DFT results

| compound | symmetry | theory | result |
|---|---|---|---|
| Sr$_2$NiHfO$_6$ | Fm$\bar{3}$m | r2SCAN+U | distance between the nearest nickel and oxygen atoms 1.87 Å; distance between the nearest hafnium and oxygen atoms 2.04 Å; distance between the nearest strontium and oxygen atoms 2.77 Å |
| La6TeBr8 | R-3 | r2SCAN+rVV10 | distance between the nearest lanthanum and bromine atoms 2.99 Å; distance between the nearest lanthanum and tellurium atoms 3.12 Å |
| ScMg2Au4Zn | R-3m | r²SCAN | distance between the nearest gold and zinc atoms 2.73 Å; distance between the nearest magnesium and gold atoms 2.80 Å; distance between the nearest scandium and gold atoms 2.84 Å |
| Nb$_4$Ru$_5$Pt | C2/m | r²SCAN | distance between the nearest niobium and ruthenium atoms 2.61 Å; distance between the nearest niobium and platinum atoms 2.72 Å |